Computed values

r²SCAN gives Zr$_6$IrIn (R$\bar{3}$, #148) a plasma energy of 3.06 eV, a v$_F$,rms of 2.74 ×10⁵ m/s, a ρ$_0$ × λ of 15.8 ×10⁻¹⁶ Ω m², a minimum plasma frequency of 2.73 eV, a max. plasma freq. of 3.21 eV and a best-axis ρλ of 14.6 ×10⁻¹⁶ Ω m².